| Formula | Symmetry | Case | Method | Result |
|---|---|---|---|---|
| HgBeGeSe₄ | I4̄ | neutral germanium-on-beryllium antisite, 35-atom simulation cell | HISS | calculated HOMO-LUMO energy gap ΔE_HL 1.159 eV |
| Cs₂TeO₃ | P3 | gallium-on-tellurium substitution, 1 out of 6 | DD-r2SCANH | calculated HOMO-LUMO energy gap ΔE_HL 3.233 eV; net spin magnetic moment per cell 1 μ_B; largest local spin magnetic moment μ_spin 0.289 μ_B |